According to r2SCAN+rVV10 with HSE06 band edges, Te vacancy in BaAl2Te4 (space group P4/nbm) (remark: further charges may be stable) has a (2+/0) CTL above the VBM of 0.81 eV and a (2+/0) CTL below the CBM of 1.44 eV. According to HSE, Te vacancy in HgCdTe2 (space group Cm) (site 2a at 0.44 0 0.81) (remark: further charges may be stable) has a (2+/0) CTL above the VBM of 0.65 eV and a (2+/0) CTL below the CBM of 0.07 eV. According to r²SCAN, LiDySn (101̄0) (space group P6₃mc, hexagonal) (terminated by Li₂Sn₂ over 2 Dy) has a work function φ of 3.92 eV. According to HSE, lanthanum substituting for calcium in perovskite CaTiO₃ (space group Pnma, orthorhombic) (remark: further charges may be stable; By its imaginary polar vibration the perfect crystal would distort at 0 K, and these numbers are for the undistorted form) has a (+/0) CTL above the VBM of 3.92 eV and a donor ionization energy (+/0) of 0.00 eV. According to r2SCAN with HSE06 band edges, carbon substituting for germanium in ordered Ge₀.₁₂₅Si₀.₈₇₅ (space group P4̄3m, cubic) (in the growth that favours it most) has a defect formation energy at the valence band maximum (q = 0) of 2.04 eV. At the r²SCAN level, the (001) surface of K2Y4Cu4Se9 (space group C2/m) (ending in Se over KCu, from the bulk band edges) shows an ionisation energy of 4.20 eV. At the HSE level, interstitial molybdenum (Moᵢ) diffusion in zincblende GaP (charge state 0) (remark: If the spin changes on the way, to 4 unpaired electrons, the barrier in r2SCAN could be as low as 1.72 eV; If the spin changes on the way, to 4 unpaired electrons, the barrier in HSE06 could be as low as 1.74 eV; If the spin changes on the way, to 2 unpaired electrons, the barrier in r2SCAN in the smaller cell could be as low as 2.10 eV) shows a 3D migration energy barrier Em of 2.45 eV. At the r2SCAN on a learned potential's paths level, interstitial copper (Cuᵢ) diffusion in wurtz-stannite Cu₂MgSiSe₄ (ion charge: 1, path: the easiest that leads in all three directions) shows a migration barrier Em for 3D percolation of 0.32 eV. According to r2SCAN with HSE06 band edges, C on O's site in celestine (SrSO4) (space group Pnma) (site 4c at 0.41 0.25 0.91) has an unpaired electron count at charge +4 of 0.00, an unpaired electron count at charge +2 of 0.00, an unpaired electron count at charge +1 of 1, an unpaired electron count at charge 0 of 0.00, an unpaired electron count at charge -1 of 1 and an unpaired electron count at charge -2 of 0.00. According to r2SCAN with HSE06 band edges, GaPSeS3 (space group P1) has a p-type Fermi-level pinning energy relative to the valence band maximum of 0.26 eV and a depth of the n-type pinning level below EC of 0.64 eV. At the r²SCAN level, N on C's site next to P on Si's site in 4H-SiC (space group P63mc) shows a metastable (2+/+) CTL above the VBM of 1.56 eV and a metastable (+/0) CTL above the VBM of 1.64 eV. According to HSE, the (100) facet of piemontite (Ca₂MnAl₂Si₃O₁₂(OH)) (terminated by Ca over O, O and O, from the bulk band edges) has an electron affinity (EA) of 2.74 eV. According to r2SCAN+rVV10 with HSE06 band edges, Co on Sr's site in Sr4SeS3 (space group C2/m) (site 4i at 0.37 0 0.13) (remark: further charges may be stable) has an unpaired electron count at charge +3 of 4, an unpaired electron count at charge 0 of 3 and an unpaired electron count at charge -1 of 2. At the r2SCAN with HSE06 band edges level, F vacancy in K3Zn2F7 (space group I4/mmm) (site 2b at 0 0 0.5) shows a ZPL position for hole capture by a center of charge -1 of 4.57 eV, a relaxation energy E_rel (hole capture, initial charge -1) of 2.24 eV, a ⟨ħω⟩ (h⁺ capture, initial q = -1) of 36 meV, a Huang–Rhys factor (lower bound) for hole capture in the -1 charge state of 62.7, a classical barrier for nonradiative hole capture in charge state -1 of 0.60 eV and a photoluminescence peak energy for radiative recombination of a valence-band hole with the defect in charge state -1 of 2.33 eV. At the r2SCAN+U level, Ba₂MnTeO₆ (100) (space group Fm3̄m, cubic) (terminated by a half layer of Ba over O) shows a surface energy of 1.24 J/m2. According to r2SCAN+U, a random alloy of Ni0.125Cu0.875WO4 (space group P2/c) (remark: The cell didn't keep the structure that is given, since it was strained by 6%, so its values are those of a distorted form) has an average Ni–O bond length of 2.09 angstrom and an average Cu–O bond length of 2.10 angstrom. At the r2SCAN with HSE06 band edges level, a fluorine-site vacancy in Ba₃AlF₉ (space group Pnma, orthorhombic) (site 4c at 0.36 0.25 0.65) shows an emission FWHM at room temperature for hole capture in charge state 0 of 0.64 eV. According to r2SCAN+rVV10, SrSn₂I₆ (space group C2/m, monoclinic) has an exfoliation energy of 10.7 meV/Å², an energy of exfoliation of 65 meV/atom and an ionization potential of the 2D sheet of 6.16 eV. According to r²SCAN, the (10-10) surface of NdPO4 (space group P6222) (ending in 2 O over 2 O and Nd2P2, from the bulk band edges) (remark: 4f levels left out) has an electron affinity (EA) of 1.82 eV. At the r2SCAN+rVV10 with HSE06 band edges level, praseodymium substituting for silver in AgInGeTe₄ (space group I4̄, tetragonal) (remark: further charges may be stable; 4f levels left out) shows a (2+/+) CTL above the VBM of 0.74 eV and a (2+/+) CTL below the CBM of 0.60 eV. According to HSE, tin substituting for bismuth in CaBi₆V₄O₂₀ (space group P1̄, triclinic) (site 2i at 0.2 0.71 0.67) has a (+/−) CTL above the VBM of 2.26 eV and a (+/−) CTL below the CBM of 1.72 eV. At the HSE level, lithium substituting for strontium in Sr₂NF (space group Fd3̄m, cubic) (remark: further charges may be stable) shows an acceptor ionization energy (0/−) of 0.60 eV and a (0/−) CTL below the CBM of 1.85 eV. At the r²SCAN level, Sr₂FeMoO₆ (001) (space group I4/m, tetragonal) (terminated by Sr₂O₂ over FeMoO₄ and, on the other side, terminated by FeMoO₄ over Sr₂O₂) shows a surface energy averaged over both terminations of 1.22 J/m2 and a mean surface stress (fxx + fyy)/2 (tension positive) of 1.8 N/m. At the HSE level, InF₂ (111̄) (space group C2/c, monoclinic) (terminated by a half layer of In over F, from the bulk band edges) shows an electron affinity (EA) of 3.85 eV.